Simulation summary

Compound & Symmetry & System & Theory & Remark & Peak relaxation-time-normalized power factor at room temperature [×10¹⁰ W/(m K² s)] & Peak relaxation-time-normalized power factor at 600 K [×10¹⁰ W/(m K² s)] & Peak relaxation-time-normalized power factor at 900 K [×10¹⁰ W/(m K² s)] \\
\hline
TiP-type HfAs & P63/mmc & electrons & r2SCAN + SOC & The undoped crystal's own electrons and holes change the coefficient by 10 μV/K or more up to 10²¹ per cm³ at 300 K, up to 10²¹ at 600 K and up to 10²¹ at 900 K, and the second set's often at heavier doping and lower temperature too. Those values hang on the overlap, and on giving electrons and holes the same relaxation time. r2SCAN can close a real gap. HSE06 gives these bands no gap & 5.7 & 17 & 24 \\
MgBeS2 & Cm & electrons & HSE06 + SOC & - & 9.4 & 25 & 42 \\
BiSrO₃ & P2₁/c & CB electrons & r2SCAN + SOC & The undoped crystal's own electrons and holes change the coefficient by 10 μV/K or more up to 10¹⁸ per cm³ at 600 K and up to 10¹⁹ at 900 K, and the second set's often at heavier doping and lower temperature too. Those values hang on the gap, and on giving electrons and holes the same relaxation time. r2SCAN usually makes a gap too narrow. HSE06 gives these bands a gap of 1.06 eV & 6.4 & 22 & 41 \\
VAlO₄ & P6₃mc & hole carriers & HSE06 + SOC & - & 35 & 57 & 68 \\